{"compound": "TaNbRu₂", "space_group": "No. 74", "method": "RPA@r2SCAN", "energy of mixing from TaRu and NbRu in the Cmmm structure [meV/atom]": -7.160}
{"compound": "TaNb₃Ru₄", "space_group": "No. 44", "method": "LDA", "remark": "doubtful: it includes the strain energy of another functional's geometry", "energy of mixing from TaRu and NbRu in the Cmmm structure [meV/atom]": -0.176}